Computed values

triclinic Li2Se2 in P-1 by HSE06 -> volume 21.0 Å³ per atom
orthorhombic Cu4Nd3Ge4 in Immm, (011) slab by r2SCAN -> surface energy 1.23 J/m²
L21 InAu2Pr, (331) slab by r2SCAN -> work function 3.69 eV
monoclinic Fe2Mn13 in C2/m by r2SCAN (remark: the magnetic order is undecided) -> largest atomic moment 3.67 μB, magnetisation 0.00 T, size of the spin polarisation at Fermi level 0.00 %, lead of parallel spins over the best other order -217 meV per magnetic atom
TbFe2B2 in I4/mmm, (100) surface, slab: large by r2SCAN -> adsorption energy of F by r2SCAN -2.727 eV
CrSiS3 in R-3 by r2SCAN+rVV10 -> formation energy -0.84 eV per atom
cubic Al3InP4 in P-43m, Cr atom occupying an Al lattice site (Cr_Al) by the study of a defect (r2SCAN, along one configuration coordinate) -> width of the defect's emission band at half its height, at 300 K 0.24 eV, defect's Huang-Rhys factor 5.1
aragonite CaCO3 in Pnma by DD-r2SCANH -> calculated band gap 8.56 eV
monoclinic TiZrS6 in Pm by HSE06+D3 -> calculated least direct gap 1.48 eV, calculated band gap with spin-orbit coupling 1.44 eV, density 3.70 g/cm³, energy above competing phases 19 meV/atom
Ni8Si in I4/mmm by r2SCAN -> mean energy of a set of vacancies 1.36 eV
rhombohedral MoCa3O6 in R-3, (11-20) slab by band alignment (HSE06, as a correction to r2SCAN+rVV10) (remark: from the mean of two faces 0.7 eV apart; about 0.6 eV more on a face of like energy) -> barrier for electrons from CdTe by HSE06 at the most stable face 2.02 eV
orthorhombic IrPmSi2 in Cmcm by r2SCAN -> bulk modulus 137 GPa
monoclinic Mo3Lu2O12 in C2/c, (010) slab by r2SCAN -> ionization energy 8.19 eV
HfZrAu2Ga2 in P-6m2 by r2SCAN -> volume 18.3 Å³ per atom
orthorhombic RuV20Si4C7 in Cmm2, (100) slab by r2SCAN -> surface energy 2.68 J/m²
Zr8C4O3 in R-3m by r2SCAN -> density 6.78 g/cm³, energy above competing phases 15 meV/atom, cohesive energy 7.39 eV/atom, states at Fermi level 0.31 per eV per atom
monoclinic Fe4MnSiB2 in C2/m by r2SCAN -> volume 10.0 Å³ per atom
rhombohedral Bi3Te4 in R-3m by rev-vdW-DF2 -> formation energy -0.16 eV per atom
monoclinic Zn15CaO16 in Cm by B3LYP -> volume 12.6 Å³ per atom
MgGa2SnN4 in Pmn21 by HSE06 -> calculated least direct gap 2.56 eV, calculated band gap with spin-orbit coupling 2.56 eV
BaSi2-type SrGe2 by r2SCAN -> formation energy -0.56 eV per atom
triclinic V2TiO4 in P-1, (11-2) slab, on: anion by r2SCAN+U -> adsorption energy of H on an anion 0.45 eV
α-TiO by r2SCAN -> shear modulus 122 GPa, Young's modulus 305 GPa
orthorhombic AlLa3O6 in Cmc21, ion: O, by: vacancy, directions: 1 by a search for hops corrected in HSE06 (with a learned potential, which alone relaxed some or all structures) (remark: here with no correction for the supercell's size) -> migration barrier for O by vacancies along the easiest path, by HSE06 0.64 eV